Compound; Space group; Theory; Remark; Result
Ca2PdAs; P21/m; r2SCAN meta-GGA; -; V/N 24 Å³ per atom
tetragonal Nd₄Ni₃O₈; I4/mmm, tetragonal; HSE06 hybrid DFT; 4f levels left out; computed direct gap E_g^dir 1.84 eV